r2SCAN + spin-orbit coupling predicts that Ca2CdAs2 in No. 36 has a σ/τ (undoped, 600 K) of 7.2e-06 ×10¹⁸ per Ω m s.

r2SCAN predicts that Au-197 Mossbauer data on ScHf2AuN in No. 123 has a gold quadrupole splitting Δ of -0.25 mm/s, a principal component of the electric field gradient at the gold site of -2.40 ×10²¹ V/m² and a quadrupole asymmetry parameter for gold of 0.00.

r2SCAN predicts that ScCrRh6 in P4/mmm has a Curie-Weiss temperature θ_CW of -41 K.

r2SCAN shifted to the HSE06 gap predicts that Na4SbO5 in No. 79 has an α_dir(589 nm) of 7.0 per μm.

r2SCAN predicts that a neutral zirconium vacancy defect in ZrTi2O in No. 65 (Zr-rich conditions) has a formation energy before relaxation of 3.95 eV.

r2SCAN with HSE06 band edges predicts that a sulfur-for-oxygen substitution in beta-dizinc pyrophosphate in No. 12 (Wyckoff 8j, (x, y, z) = (0.22, 0.15, 0.22), defect E_f minimized over growth conditions) has a formation energy (charge +1, Fermi level at VBM) of -0.04 eV.

r2SCAN + spin-orbit coupling predicts that La2FeAgC in P4/mmm has an anisotropy energy E_ani of -0.15 meV per magnetic atom.

r2SCAN+U predicts that rubidium vanadyl phosphate in No. 19 (T = 300 K) has a lattice thermal conductivity (κ_l) along [100] of 1.3 W/m·K.

r2SCAN + spin-orbit coupling predicts that V2Fe in No. 139 has a magnetic anisotropy constant K of 0.13 MJ/m³ and an anisotropy energy E_ani of 0.010 meV per magnetic atom.

HSE06 + spin-orbit coupling gives conduction electrons in tetradymite-type Sb2Te2Se in No. 166 a (PF/τ)_max (300 K) of 3.7 ×10¹⁰ W/(m K² s), a (PF/τ)_max (600 K) of 21 ×10¹⁰ W/(m K² s) and a (PF/τ)_max (900 K) of 50 ×10¹⁰ W/(m K² s).

r2SCAN predicts that Au-197 Mossbauer data on Zr2AuAl2 in No. 127 has a gold quadrupole splitting Δ of -0.37 mm/s, a principal component of the electric field gradient at the gold site of -3.48 ×10²¹ V/m² and a quadrupole asymmetry parameter for gold of 0.00.

r2SCAN+rVV10 with HSE06 band edges gives GeSb2Te4(0001) grown on CdCN2(01-12) (remark: this method missed its lab check) a barrier height for electrons going from CdCN2 to GeSb2Te4 of -2.47 eV.